Computed values

According to MACE-MPA-0 (machine-learned potential), ZrAuZn2 (space group Fm-3m) has a bulk elastic modulus of 122 GPa.

According to MACE-MPA-0 (machine-learned potential), Li6NCl3 (space group P-3m1) has a bulk elastic modulus of 34 GPa.

At the HSE06 level, TiPdNiSn (space group F-43m) shows a bulk elastic modulus of 168 GPa.

According to MACE-MPA-0 (machine-learned potential), Cd2SnSiAs4 (space group I-42m) has a bulk elastic modulus of 54 GPa.

At the PET-MAD-S 1.6 (machine-learned potential) level, Zr4SiGe3 (space group Pm) shows a bulk elastic modulus of 116 GPa.

According to PBEsol, LiAg2NbSe3S (space group Cm) has a bulk elastic modulus of 19 GPa.

At the HSE06 level, Ca2IrZnC (space group P4/mmm) shows a bulk elastic modulus of 79 GPa.

At the SevenNet-l3i5 (machine-learned potential) level, Sr4TeSe3 (space group R-3m) shows a bulk elastic modulus of 38 GPa.

At the PET-OMAD-S+D3(BJ) (machine-learned potential) level, In3P2As (space group C222) shows a bulk elastic modulus of 66 GPa.

According to PBEsol, LuTi2Al3Ga (space group Fmm2) has a bulk elastic modulus of 104 GPa.

At the optPBE-vdW level, GaAl2BSb4 (space group Pm) shows a bulk elastic modulus of 53 GPa.

At the PET-OMAD-S (machine-learned potential) level, Zr2In (space group P63/mmc) shows a bulk elastic modulus of 101 GPa.

According to SevenNet-0 (machine-learned potential), ScTaN2O (space group Ima2) (remark: doubtful) has a bulk elastic modulus of 221 GPa.

At the SevenNet-0+D3(BJ) (machine-learned potential) level, Rb2AuCl (space group R-3m) (remark: doubtful: it relaxed to a cell whose proportions differ from the given one's by over 8%) shows a bulk elastic modulus of 18 GPa.

At the PET-MAD-S 1.6 (machine-learned potential) level, BaMgSe2 (space group R3m) shows a bulk elastic modulus of 50 GPa.

According to PET-OMat-S (machine-learned potential), CoTaO3 (space group R-3) has a bulk elastic modulus of 126 GPa.